Computed values

formula & symmetry & case & theory & remark & surface energy [J/m2] \\
\hline
In$_{3}$Pt$_{2}$Tb$_{3}$ & P$\bar{6}$2m & (11$\bar{2}$0)-oriented surface & DFT-r2SCAN & - & 1.22 \\
LaAlSi & I41md & (112) surface & DFT-r2SCAN & - & 1.04 \\
NScTh$_{3}$ & Pm$\bar{3}$m & (211)-oriented surface & DFT-r2SCAN & - & 1.33 \\
FePd$_{7}$ & Fm$\bar{3}$m & (110)-oriented surface & DFT-r2SCAN & - & 1.77 \\
Hf2C & R-3m & (10-14) surface & DFT-r2SCAN & - & 1.97 \\
A15 IrTi$_{3}$ & Pm$\bar{3}$n & (210)-oriented surface & DFT-r2SCAN & - & 2.16 \\
Cu$_{4}$MgY & F$\bar{4}$3m & (210)-oriented surface & DFT-r2SCAN & - & 1.54 \\
Ge$_{11}$N$_{16}$Ti & Pm & (20$\bar{1}$)-oriented surface & DFT-r2SCAN & may be polar & 1.65 \\
La$_{3}$Sn & Pm$\bar{3}$m & (100)-oriented surface & DFT-r2SCAN & - & 0.79 \\
MnZrI6 & P-31c & (2-1-16) surface & r2SCAN+rVV10 & - & 0.19 \\
Ho5Os2Te2 & Cmcm & (001) surface & DFT-r2SCAN & - & 0.75 \\
CaGeO$_{8}$P$_{2}$ & C2/c & (20$\bar{1}$)-oriented surface & DFT-r2SCAN & - & 0.90 \\
NaO$_{9}$Sr$_{2}$Ta$_{3}$ & P$\bar{3}$m1 & (10$\bar{1}$1)-oriented surface & DFT-r2SCAN & - & 1.43 \\
Fe$_{5}$Pd & Cmmm & (001)-oriented surface & DFT-r2SCAN & - & 2.17 \\
BaCuSb$_{2}$ & P4/nmm & (102)-oriented surface & r2SCAN+rVV10 & - & 0.59 \\
La$_{3}$PtSn & Pnma & (101)-oriented surface & r2SCAN+rVV10 & - & 0.97 \\
Bi$_{3}$SbTe$_{6}$ & R3m & (0001)-oriented surface & DFT-r2SCAN & - & 0.04 \\
AsBi$_{2}$Te & R$\bar{3}$m & (0001)-oriented surface & r2SCAN+rVV10 & - & 0.36 \\
kesterite Cu$_{2}$Se$_{4}$SnZn & I$\bar{4}$ & (101)-oriented surface & DFT-r2SCAN & - & 0.42 \\
LaMo$_{16}$O$_{48}$Y$_{15}$ & Cm & (22$\bar{1}$)-oriented surface & r2SCAN+U & - & 1.60 \\
Mg4Te3Se & Pmn21 & (230) surface & r2SCAN+rVV10 & - & 0.47 \\
RuV$_{2}$ & I4/mmm & (211)-oriented surface & DFT-r2SCAN & - & 3.29 \\
BiHfKO$_{6}$Sr & F$\bar{4}$3m & (100)-oriented surface & DFT-r2SCAN & may be polar & 1.13 \\
Ag$_{16}$IrS$_{16}$Sn$_{7}$Te$_{8}$ & Fmm2 & (010)-oriented surface & r2SCAN+rVV10 & - & 0.40 \\